crystal; functional; remark; desorption rate constant at 200 °C, log10(k/s⁻¹); desorption rate constant at 300 °C, log10(k/s⁻¹); desorption rate constant at 400 °C, log10(k/s⁻¹)
cyclo[CH2CH2CH2CH2CH2CH2] adsorbate on tetragonal WSi2(112) with Si termination; detailed balance with unit sticking on r2SCAN+rVV10//rev-vdW-DF2; the same calculation in rev-vdW-DF2 missed its lab check on binding energies; 10.8; 11.5; 11.9